formula  space group  case  functional  remark  transverse acoustic velocity vT in polycrystalline form [km/s]  Debye temperature ΘD from the average sound velocity [K]  expt.
rhombohedral tantalum niobium boride TaNb2B6  R-3m, rhombohedral  -  PET-OMAD-S (machine-learned potential)  -  4.609  726.9  -
tetragonal potassium sodium magnesium antimonide K3NaMg4Sb4  I4mm, tetragonal  -  DFT-PBEsol  -  2.102  222.8  -
cubic yttrium lead sulfide YPb3S4  Pm-3m, cubic  -  DFT (LDA)  -  1.774  206.3  -
cubic Lu-Li compound LuLi  Pm-3m, cubic  on the lattice of LuAu  DFT-r2SCAN  doubtful  1.941  231.1  -
tetragonal B2NAs  P-4m2, tetragonal  +2% biaxial strain in the (100) plane  DFT-PBEsol  -  5.820  890.5  -
cubic tin lead telluride SnPb3Te4  Pm-3m, cubic  -  DFT-PBE  -  1.824  184.7  -
cubic Sr4Te3Se  Pm-3m, cubic  -  DFT-PBEsol  -  2.183  221.1  -
cubic Rb4ClF3  Pm-3m, cubic  -  PBEsol+D3  -  1.952  218.8  -
rhombohedral NaInO2 (sodium indate)  R-3m, rhombohedral  -0.75% uniaxial strain along [0001]  DFT-PBEsol  -  3.244  464.1  -
BeHg3Te4  P-43m  -  DFT-PBEsol  -  1.529  162.6  -
β-cristobalite silicon dioxide  I-42d, tetragonal  +2.25% biaxial strain in the (001) plane  DFT-PBEsol  -  3.651  472.1  unstrained SiO2 (amorphous): transverse speed of sound = 3764 m/s (293 K, fused silica); unstrained SiO2 (quartz): Debye temperature = 567 K (298 K, from elastic constants, from room-temperature elastic data)
tetragonal magnesium zinc selenide MgZnSe2  P-4m2, tetragonal  -  PET-OMAD-S (machine-learned potential)  -  2.124  245.4  -